Computed values

Task: estimate the DFT-PBE result for hexagonal Tl [P63/mmc] (at 3 GPa) (remark: doubtful: the k-mesh, or the interpolation on it, may be too coarse).
Answer: lattice constant a 3.494 Å, lattice constant c 5.391 Å, mean distance to the nearest neighbour 3.367 Å, shortest distance from Tl to its first shell of neighbours 3.367 Å and longest distance from Tl to its first shell of neighbours 3.494 Å
As measured, Tl (hcp, P63/mmc) at ambient pressure has a = 3.45, c = 5.52 Å (phase stable below 230 C).

Task: estimate the DFT-PBEsol result for rhombohedral Pb2HfTiO6 [R3m] (under biaxial strain of +1% in the (11-20) plane).
Answer: lattice constant a 5.712 Å, lattice constant c 14.21 Å, density 9.222 g/cm³, mean distance to the nearest neighbour 2.057 Å, shortest distance from Hf to its first shell of neighbours 2.002 Å and longest distance from Hf to its first shell of neighbours 2.181 Å

Q: What does DFT-PBE give for tetragonal TiVO4 [I-4m2]?
A: The lattice constant a is 3.771 Å, the lattice constant c is 9.575 Å, the density is 3.970 g/cm³ and the mean distance to the nearest neighbour is 1.929 Å.

Task: estimate the DFT (r2SCAN) result for orthorhombic TaNb2C3 [Immm] (uniaxial [001] strain of -2.25%).
Answer: lattice constant a 3.191 Å, lattice constant b 4.488 Å, lattice constant c 9.285 Å, density 10.06 g/cm³, mean distance to the nearest neighbour 2.219 Å and shortest distance from Ta to its first shell of neighbours 2.208 Å